Si: the Si(001) surface with 1 P and 1 H added, structure 3baeba | PBEsol | energy difference ΔE with respect to the starting configuration -1.69 eV